Simulation summary

rev-vdW-DF2//r2SCAN+rVV10 predicts that the reaction H* + H* → H2(g) (recombinative desorption) at neighbouring atoms of two dimers in one row (Si-H and Ge-H) on otherwise clean Si0.75Ge0.25(001)-2×1, strained to the lattice of Si (−1.0%) (2.36 nm² cell) (remark: not checked against measurements; one random arrangement of the alloy) has an overall reaction energy, products separated of 0.99 eV, a ΔE$_{r}$ to the adsorbed product state, prior to desorption of 0.92 eV and a desorption energy of the gaseous product of 0.07 eV. optB88-vdW//r2SCAN+rVV10 predicts that the reaction N-H* + hexyne → N-(hexyne·H)* (hexyne = 3-hexyne) on amorphous Si3N4 with 4.3 NH2 and 4.3 NH per nm² (1.16 nm² cell) (remark: not checked against measurements; its edge-sharing tetrahedra may be unusually reactive; one patch of a glass that a learned potential made; the slab has a lower form) has a ΔE$_{rxn}$ (separated reactants → adsorbed products) of -1.55 eV. r2SCAN+rVV10 predicts that the reaction Si-O + HF → Si-F + H-O of one molecule with one Si-O bond in organosilicate glass (SiCOH) with two methyl groups to three Si (modelled as Si27C18O45H54) (at one 1.63 Å bond picked as typical, with the attacked Si bonded to 3 O and 1 C, and the leaving O to 2 Si at an angle of 145° to the bond) (remark: this method missed its lab check on reaction energies; the glass is a bond-switching model) has a ΔE$_{r}$ with respect to the isolated gas molecule and the empty glass host (exothermic if < 0) of -0.36 eV. r2SCAN+rVV10 gives the reaction Mo(cht)(CO)3 → Mo(cht)(CO)3* (between the inhibitors; Mo(cht)(CO)3 = tricarbonyl(cycloheptatriene)molybdenum) at a full inhibitor layer of (dimethylamino)trimethylsilane (bound by SiMe3(NMe2) → SiC5H14N* + ½ H2; 2.0 per nm²) on Mo(110) (clean surface) (in-plane cell area 1.54 nm²) (remark: not checked against measurements; the inhibitors move aside, over an unknown barrier) a ΔE$_{rxn}$ (separated reactants → adsorbed products) of -4.75 eV. optB88-vdW//rev-vdW-DF2 gives the reaction CH3C(CH)NH2* → CH3C(CH)NH* + H* on Si-terminated CoSi2(111) (remark: not checked against measurements) a ΔE of reaction with adsorbates at infinite separation of -0.57 eV. HSE06-D3(BJ)//r2SCAN+rVV10 with a ωB97M-V cluster correction gives the reaction Br* + H* → HBr(g) (recombinative desorption) at neighbouring atoms of two dimers in one row (Ge-Br and Ge-H) on H/Ge(001)-(2×1), H-covered everywhere but the reaction site (in-plane supercell area 2.56 nm²) (remark: not checked against measurements) an overall reaction energy, products separated of 2.65 eV. RPBE//rev-vdW-DF2 gives the reaction Rh(CH2CHCHCH2)(Cp)* + H* → Rh(CH2CHCHCH2)* + CpH* on Rh(111) (remark: this method puts whole depositions too far uphill) a ΔE of reaction with adsorbates at infinite separation of 0.03 eV. r2SCAN+rVV10//rev-vdW-DF2 predicts that CH$_{3}$CH(CH$_{3}$)NCHCHNC(CH$_{2}$)CH$_{3}$(a) → CH$_{3}$CH(CH$_{3}$)NCHCHN(a) + CH$_{3}$CCH$_{2}$(a), NiSi(111), Ni/Si termination (remark: not checked against measurements) has a ΔE of reaction with adsorbates at infinite separation of -0.43 eV. rev-vdW-DF2 gives TiF$_{2}$* + H* → TiF* + HF* on Ti$_{5}$Si$_{3}$(0001) (Si/Ti termination) (remark: this method puts whole depositions too far uphill; the program warned about an electronic state) a ΔE of reaction with adsorbates at infinite separation of 3.09 eV. rev-vdW-DF2//r2SCAN+rVV10 predicts that the reaction MoCl5 → MoCl4* + Cl* at a full inhibitor layer of trichloro(propyl)silane (bound by Si(nPr)Cl3 + H* → SiC3H7Cl2* + HCl; 2.7 per nm²) on a-Al$_{2}$O$_{3}$ (7.2 OH/nm²) (in-plane cell area 1.11 nm²) (remark: not checked against measurements; in the adsorbed product the ligand only bridges to the surface; one patch of a glass that a learned potential made; the slab has a lower form) has a ΔE$_{rxn}$ (separated reactants → adsorbed products) of 0.46 eV. rev-vdW-DF2//r2SCAN+rVV10 gives the etch step *ReO3 + *F → ReO3F(g) (the Re is an adatom, and takes F from the terrace) on Re(0001) with a terrace F density of 1.0 per nm² (1.05 nm² slab cell) (remark: not checked against measurements; a structure isn't fully relaxed) an E$_{rxn}$ to the adsorbed product (lowest-energy configuration found) of 0.27 eV and a negative of the adsorption energy of the gaseous product in its most stable adsorbed form found of 2.34 eV. r2SCAN+rVV10//rev-vdW-DF2 gives the reaction AlH(N(CH3)2)2* → Al(N(CH3)2)2* + H* on Al/Sc-terminated Al3Sc(111) (remark: this method puts whole depositions too far uphill) a ΔE of reaction with adsorbates at infinite separation of -0.19 eV. RPBE//rev-vdW-DF2 gives the reaction between adsorbed cyclo[C(C(C)(CH$_{3}$))CCHC(CH$_{3}$)(O)CHCH] and adsorbed O that yields adsorbed cyclo[C(C(C)(CH$_{2}$))CCHC(CH$_{3}$)(O)CHCH] and OH on Ru(10$\bar{1}$1) (remark: not checked against measurements) a ΔE of reaction with adsorbates at infinite separation of 0.65 eV. rev-vdW-DF2 predicts that CH$_{2}$CHC* dissociation to CHCHC* and H* on C54-phase TiSi$_{2}$(131) with mixed Si/Ti termination (indexed with a < b < c) (remark: not checked against measurements) has a ΔE of reaction with adsorbates at infinite separation of 0.23 eV. RPBE//r2SCAN+rVV10 gives the etch step *AlH + *H → AlH2(g) (the Al is an adatom, and takes H from the terrace) on Al(111) with 0.9 H per nm² on its terrace (1.10 nm² cell) (remark: not checked against measurements; the initial surface has a lower form) a reaction energy with the products still adsorbed of -0.67 eV. PBE0-D3(BJ) on r2SCAN+rVV10 geometries gives the reaction Si-N + NH3 → Si-NH2 + H-N of one molecule with one Si-N bond in a-SiOCN containing 11 at.% H (Si$_{40}$O$_{40}$N$_{18}$C$_{10}$H$_{14}$ cell) (on average for 3 bonds taken as representative) (remark: the same calculation in r2SCAN+rVV10 missed its lab check on reaction energies; the glass is a bond-switching model; at some sites the attacked bond doesn't fully break) a ΔE$_{r}$ with respect to the isolated gas molecule and the empty glass host (exothermic if < 0) of 1.38 eV.